{"compound": "Sc4AuCuAgCd", "space_group": "R3m", "system": "superlattice, 1/1 stacking", "method": "SevenNet-0 (machine-learned potential)", "ΘD (elastic) [K]": 156.3}
{"compound": "EuLiTeH", "space_group": "P4/nmm", "method": "DFT-r2SCAN", "ΘD (elastic) [K]": 253.6}
{"compound": "BaLiCuO2", "space_group": "Imma", "system": "superlattice, 1/1 stacking", "method": "MACE-MPA-0 (machine-learned potential)", "ΘD (elastic) [K]": 277.4}
{"compound": "Zr2Sc2Co3Ga", "space_group": "P4mm", "system": "superlattice, 2/2 stacking", "method": "MACE-MPA-0 (machine-learned potential)", "ΘD (elastic) [K]": 334.2}
{"compound": "ZnSiSbAs", "space_group": "I212121", "system": "superlattice, 1/1 stacking", "method": "PET-OMat-S (machine-learned potential)", "ΘD (elastic) [K]": 303.4}
{"compound": "LaSc3As2P2", "space_group": "Cmmm", "system": "superlattice, 1/1 stacking", "method": "MACE-MPA-0 (machine-learned potential)", "ΘD (elastic) [K]": 396.6}
{"compound": "Co2Ni2SnSi", "space_group": "Pmc21", "system": "superlattice, 1/1 stacking", "method": "MACE-MPA-0 (machine-learned potential)", "ΘD (elastic) [K]": 377.1}
{"compound": "NbVC2", "space_group": "P4/mmm", "system": "superlattice, 1/1 stacking", "method": "DFT-PBEsol", "ΘD (elastic) [K]": 848.5}
{"compound": "CoInSn", "space_group": "P4/nbm", "system": "superlattice, 2/2 stacking", "method": "DFT-PBEsol", "ΘD (elastic) [K]": 304.6}
{"compound": "MgZnS2", "space_group": "P3m1", "system": "superlattice, 3/3 stacking", "method": "DFT-PBEsol", "ΘD (elastic) [K]": 335.1}
{"compound": "TaCu2Pd", "space_group": "Pmmn", "method": "PET-OMat-S (machine-learned potential)", "ΘD (elastic) [K]": 328.2}
{"compound": "OsRuN4", "space_group": "P2/m", "system": "superlattice, 1/1 stacking", "method": "PET-OMat-S (machine-learned potential)", "ΘD (elastic) [K]": 639.0}